Computed values

At the LC-ωPBE-D3(BJ)/SMD//B3LYP-D4 level, the reaction H3PO4 + Zr(OH)3(OZrF2(OH)) → ZrF2(OH)(OP(O)(OH)2) + Zr(OH)4 in water (pure water as a continuum only, non-dissociated solutes at 1 mol/L) (remark: checked against only a few measurements) shows a free-energy change ΔG from reactants to products at 25 °C of -16.2 kJ mol⁻¹.
At the PBE0-D3(BJ)/SMD//B3LYP-D4 level, the NH2OH + Ge(OH)(GeH3)3 reaction yielding Ge(OH)(GeH3)2(ONH2) + GeH4 in water (pure water as a continuum only, non-dissociated solutes at 1 mol/L) (remark: checked against only a few measurements) shows a free-energy change ΔG from reactants to products at 25 °C of 8.7 kJ mol⁻¹.
At the ωB97M-V/C-PCM//B3LYP-D4 level, H2O2(aq) + In(OH)2(OInCl2(H2O))(H2O)(aq) → InCl2(OOH)(H2O)(aq) + In(OH)3(H2O)(aq) (pure water as a continuum only, non-dissociated solutes at 1 mol/L) (remark: checked against only a few measurements) shows a free-energy change ΔG from reactants to products at 25 °C of 55.5 kJ mol⁻¹.
According to PBE0-D3(BJ)/SMD//B3LYP-D4, HCl(aq) + Sc(OH)2(NHScF2(H2O))(H2O)(aq) → Sc(OH)2(NH2)(H2O)(aq) + ScF2Cl(H2O)(aq) (pure water as a continuum only, non-dissociated solutes at 1 mol/L) (remark: checked against only a few measurements) has a free-energy change ΔG from reactants to products at 25 °C of -103.9 kJ mol⁻¹.
At the PBE0-D3(BJ)/SMD//B3LYP-D4 level, H2O2(aq) + Sc(OH)2(NHScF2(H2O))(H2O)(aq) → ScF2(OOH)(H2O)(aq) + Sc(OH)2(NH2)(H2O)(aq) (pure water as a continuum only, non-dissociated solutes at 1 mol/L) (remark: checked against only a few measurements) shows a free-energy change ΔG from reactants to products at 25 °C of -55.2 kJ mol⁻¹.
At the DLPNO-CCSD(T)/CBS//B3LYP-D4 plus ωB97M-V/SMD solvation level, the H2O + Ti(OH)(OSiH3)3 reaction yielding SiH3(OH) + Ti(OH)2(OSiH3)2 in water (pure water as a continuum only, non-dissociated solutes at 1 mol/L) (remark: checked against only a few measurements) shows a free-energy change ΔG from reactants to products at 25 °C of 17.6 kJ mol⁻¹.
According to ωB97M-V/C-PCM//B3LYP-D4, HF + Si(OH)3(OSiF(OH)2) → 2 SiF(OH)3 (aqueous) (pure water as a continuum only, non-dissociated solutes at 1 mol/L) (remark: checked against only a few measurements) has a free-energy change ΔG from reactants to products at 25 °C of -28.9 kJ mol⁻¹.
At the PBE0-D3(BJ)/SMD//B3LYP-D4 level, the aqueous reaction [BF3(OSiH3)]⁻ + H2O → [BF3(OH)]⁻ + SiH3(OH) (pure water as a continuum only, non-dissociated solutes at 1 mol/L) (remark: checked against only a few measurements) shows a free-energy change ΔG from reactants to products at 25 °C of 1.7 kJ mol⁻¹.
According to r²SCAN-D4/SMD//B3LYP-D4, the reaction SiF3(Si(GeH3)2(SiH3)) + H2O2 → SiF3(OSi(GeH3)2(SiH3)) + H2O in water (pure water as a continuum only, non-dissociated solutes at 1 mol/L) (remark: checked against only a few measurements) has a free-energy change ΔG from reactants to products at 25 °C of -491.9 kJ mol⁻¹.
At the DLPNO-CCSD(T)/CBS//B3LYP-D4 plus ωB97M-V/SMD solvation level, HCl(aq) + In(OH)2(NHInCl2(H2O))(H2O)(aq) → In(OH)2(NH2)(H2O)(aq) + InCl3(H2O)(aq) (pure water as a continuum only, non-dissociated solutes at 1 mol/L) (remark: checked against only a few measurements) shows a free-energy change ΔG from reactants to products at 25 °C of -71.4 kJ mol⁻¹.
According to LC-ωPBE-D3(BJ)/SMD//B3LYP-D4, the reaction H2O + SiF3(OAl(OH)2(H2O)) → SiF3(OH) + Al(OH)3(H2O) in aqueous solution (pure water as a continuum only, non-dissociated solutes at 1 mol/L) (remark: checked against only a few measurements) has a free-energy change ΔG from reactants to products at 25 °C of 29.3 kJ mol⁻¹.
According to ωB97M-V/C-PCM//B3LYP-D4, the HBr + Zn(OH)(SeH)(H2O)2 reaction yielding ZnBr(OH)(H2O)2 + SeH2 in water (pure water as a continuum only, non-dissociated solutes at 1 mol/L) (remark: checked against only a few measurements) has a free-energy change ΔG from reactants to products at 25 °C of -53.6 kJ mol⁻¹.
According to LC-ωPBE-D3(BJ)/SMD//B3LYP-D4, the HCl + Sn(OH)3(NHSnF3) reaction yielding SnF3Cl + Sn(OH)3(NH2) in water (pure water as a continuum only, non-dissociated solutes at 1 mol/L) (remark: checked against only a few measurements) has a free-energy change ΔG from reactants to products at 25 °C of -41.3 kJ mol⁻¹.
According to r²SCAN-D4/SMD//B3LYP-D4, the aqueous reaction HF + C6H5F3Si (SMILES F[Si](F)(F)c1ccccc1) → SiF4 + C6H6 (SMILES c1ccccc1) (undissociated molecules at 1 mol/L in pure water, no explicit solvent) (remark: checked against only a few measurements; the continuum hydrates HF too weakly) has a free-energy change ΔG from reactants to products at 25 °C of -117.7 kJ mol⁻¹.
At the DLPNO-CCSD(T)/CBS//B3LYP-D4 plus ωB97M-V/SMD solvation level, the transformation of W(O)2(OH)(NHW(O)2(OH)) into W(O)2(OH)(OP(O)(OH)2) by aqueous H3PO4 with release of W(O)2(OH)(NH2) (pure water as a continuum only, non-dissociated solutes at 1 mol/L) (remark: checked against only a few measurements) shows a free-energy change ΔG from reactants to products at 25 °C of -47.1 kJ mol⁻¹.